First-principles data

Formula; Symmetry; Method; Cell length a [angstrom]; c-axis length [angstrom]; Crystal density [g/cm³]; Average nearest-neighbour interatomic distance [angstrom]; Shortest Co nearest-neighbour distance [angstrom]; Maximum first-shell bond length around cobalt [angstrom]
La-Co-Sn compound La5CoSn; P4/mmm, tetragonal; DFT (r2SCAN); 5.002; 8.263; 7.005; 3.135; 2.974; 2.974